Calculated properties

[r²SCAN] AlAsO₆Sr₂ (Fm3̄m): volume = 11 Å³/atom
[r2SCAN+rVV10] Cr₂O₈Ti (P3̄m1): volume = 13 Å³/atom
[r²SCAN] Pt₄Si (I4₁/amd): volume = 15 Å³/atom
[r2SCAN+rVV10] Te₅Tl₂Zr₄ (P3m1), nonmagnetic calculation: volume = 26 Å³/atom
[r2SCAN+rVV10] GdBi23Se30S6 (Cm): volume = 30 Å³/atom
[r²SCAN] MnO₆Ti₂ (Pbcn): volume = 10 Å³/atom
[r²SCAN] Hg₃Pd (Cmcm): volume = 22 Å³/atom
[r²SCAN] Ba₂₄O₃₁RuSZr₃ (P4mm): volume = 21 Å³/atom
[r²SCAN] GaGeMn (P4/nmm): volume = 16 Å³/atom
[r2SCAN+rVV10] IrTe₃ (Im3̄): volume = 28 Å³/atom
[r²SCAN] N₄NaSi₆ (Cc): volume = 14 Å³/atom
[r²SCAN] Lu7Pt16Cu8Be (P4/mmm): volume = 16 Å³/atom
[r²SCAN] CoIrSi (Pnma): volume = 12 Å³/atom
[r²SCAN] N₉Ta₈W (R3m): volume = 11 Å³/atom
[DFT-LDA] Hf3ZrTi5 (P-62m): volume = 18 Å³/atom
[r2SCAN+rVV10] InPt₂Rb₂ (Immm): volume = 28 Å³/atom
[r²SCAN] SrZn2Si2 (I4/mmm): volume = 19 Å³/atom
[GGA-PBEsol] B₂Nb₂Si (Pmmn): volume = 11 Å³/atom
[r²SCAN] aluminium telluride (P6₁): volume = 32 Å³/atom
[r²SCAN] GeSnSr₂Te₄ (R3̄m): volume = 34 Å³/atom
[SCAN] MgO₄RhV (Imma): volume = 11 Å³/atom
[r²SCAN] GeO₁₆Ti₇ (Cm): volume = 11 Å³/atom
[r²SCAN] Nb₂P₂Si (Pmmn): volume = 16 Å³/atom
[r²SCAN] CuHfHgLiO₄ (P2/c): volume = 13 Å³/atom